BP (space group F-43m) doped with 6.7×10²⁰ cm⁻³ Sn occupying 1.56% of the B sublattice, periodic array of neutral dopants, at the undoped r2SCAN lattice, no spin-orbit coupling by HSE06 on r²SCAN geometries (remark: this method missed its lab check) => εF − εv 2.046 eV, conduction-electron optical mass m_opt 0.370 mₑ, Drude plasma frequency 1.58 eV
GaAlAs2 (space group P-4m2) with 6.25% of the As atoms replaced by S (1.4×10²¹ cm⁻³), ordered alloy, periodic array of neutral dopants, at the undoped r2SCAN lattice, no spin-orbit coupling by TASK on r²SCAN geometries (remark: the same calculation in HSE06 missed its lab check; the sampled k-points may miss some valleys) => εF − εv 2.511 eV, conduction-electron optical mass m_opt 0.400 mₑ, Drude plasma frequency 2.17 eV
α-phase Ga2O3 (space group R-3c) with 6.25% of the Ga atoms replaced by Sn (2.6×10²¹ cm⁻³), periodic array of neutral dopants, at the undoped r2SCAN lattice, no spin-orbit coupling by r²SCAN (remark: the same calculation in HSE06 missed its lab check) => εF − εv 5.088 eV, conduction-electron optical mass m_opt 0.554 mₑ, Drude plasma frequency 2.54 eV
heavily Br-doped ZnO (P6₃mc) at a doping level of 5.9×10²⁰ cm⁻³ (1.39% of O replaced), periodic array of neutral dopants, at the undoped r2SCAN lattice, no spin-orbit coupling by LAK on r²SCAN geometries (remark: the same calculation in HSE06 missed its lab check) => εF − εv 2.312 eV, increase in the optical gap ΔEg,opt 0.937 eV, conduction-electron optical mass m_opt 0.398 mₑ, Drude plasma frequency 1.43 eV